First-principles data

According to HSE06 on r2SCAN geometries, Be_Ga at an a-type edge threading dislocation in gallium nitride in P63mc (Burgers vector 1/3⟨11-20⟩, line along [0001], glide plane (1-100), core structure: 5/7 ring, one defect per 10.4 Å of line) (remark: not checked against measurements) has a most stable charge state (at the core, Fermi level 51% of the way up the gap) of 1 e, a most stable charge state (in the bulk, Fermi level 51% of the way up the gap) of -1 e, a transition level above the bulk valence band (+1/-1, at the core) of 2.13 eV and a transition level above the bulk valence band (0/-1, in the bulk) of 0.39 eV.

According to r2SCAN+rVV10 on r2SCAN geometries, an interstitial Sb solute atom in amorphous Si:H with c_H = 10 at.% (E_F = E_CBM − E_g/2) (remark: not checked against measurements; a learned potential made the glass; no lower charge was tried; the cell was lower at charge 0, which isn't counted) has a most stable charge state of -1 e.

At the HSE06 on r2SCAN geometries level, Ni on In's site at the P core of the perfect 60° dislocation in InP in F-43m (Burgers vector 1/2⟨110⟩, line along ⟨110⟩, glide plane (111), core structure: glide set, with a 5/7 ring and a single period, one defect per 16.7 Å of line) (remark: not checked against measurements) shows a most stable charge state (at the core, Fermi level 63% of the way up the gap) of 1 e, a most stable charge state (in the bulk, Fermi level 63% of the way up the gap) of -1 e and a transition level above the bulk valence band (0/-1, in the bulk) of 0.23 eV.

According to HSE06 on r2SCAN geometries, the Zn vacancy at the threading edge (a-type) dislocation in zinc oxide in P63mc (Burgers vector 1/3⟨11-20⟩, line along [0001], glide plane (1-100), core structure: 8 ring, one defect per 10.4 Å of line) (remark: not checked against measurements) has a most stable charge state (at the core, Fermi level at mid-gap) of -1 e, a most stable charge state (in the bulk, Fermi level at mid-gap) of -2 e, a transition level above the bulk valence band (0/-1, at the core) of 0.54 eV, a transition level above the bulk valence band (-1/-2, at the core) of 1.57 eV, a transition level above the bulk valence band (0/-1, in the bulk) of 0.66 eV and a transition level above the bulk valence band (-1/-2, in the bulk) of 0.91 eV.

At the DFT (r2SCAN) level, gallium interstitial in amorphous Y2O3 (E_F = E_CBM − E_g/2) (remark: not checked against measurements; a learned potential made the glass) shows a most stable charge state of 3 e.

According to r2SCAN+rVV10 on r2SCAN geometries, an extra Ti atom in hydrogenated amorphous silicon carbonitride (SiCN:H) with 39% H (Fermi level at mid-gap) (remark: not checked against measurements; the glass is a bond-switching model; no lower charge was tried) has a most stable charge state of 0.00 e.

According to HSE06 on r2SCAN geometries, Mg interstitial at the 90° Shockley partial dislocation in silicon in Fd-3m (Burgers vector 1/6⟨112⟩, line along ⟨110⟩, glide plane (111), core structure: glide set, with the single-period reconstruction, one defect per 15.4 Å of line) (remark: not checked against measurements) has a most stable charge state (at the core, Fermi level at mid-gap) of 1 e, a most stable charge state (in the bulk, Fermi level at mid-gap) of 2 e, a transition level above the bulk valence band (+2/+1, at the core) of 0.44 eV and a transition level above the bulk valence band (+2/+1, in the bulk) of 0.92 eV.

According to HSE06 on r2SCAN geometries, interstitial Na at the C core of the Lomer edge dislocation in SiC in F-43m (Burgers vector 1/2⟨110⟩, line along ⟨110⟩, glide plane (001), core structure: 5/7 ring, one defect per 12.3 Å of line) (remark: not checked against measurements; the crystal between the cell's cores is strongly sheared) has a most stable charge state (at the core, Fermi level at mid-gap) of 1 e and a most stable charge state (in the bulk, Fermi level at mid-gap) of 1 e.

At the DD-PBE0 on r2SCAN geometries level, a single added Rh atom in borophosphosilicate glass of composition B:P:Si = 3:2:14 (E_F = E_CBM − E_g/2) (remark: not checked against measurements; the glass is a bond-switching model) shows a most stable charge state of 1 e.

At the r2SCAN+rVV10 on r2SCAN geometries level, an extra Rh atom in amorphous Ge2As3Se5 (Fermi level at mid-gap) (remark: not checked against measurements; a learned potential made the glass; no lower charge was tried; the guest binds to a flaw of the glass in some cells) shows a most stable charge state of -1 e.

At the HSE06 on r2SCAN geometries level, an extra Ir atom in amorphous CaMgSi2O6 (Fermi level at mid-gap) (remark: not checked against measurements; a learned potential made the glass) shows a most stable charge state of 1 e.

At the DD-PBE0 on r2SCAN geometries level, cobalt interstitial in amorphous LaAlO3 (E_F = E_CBM − E_g/2) (remark: not checked against measurements; a learned potential made the glass) shows a most stable charge state of 2 e.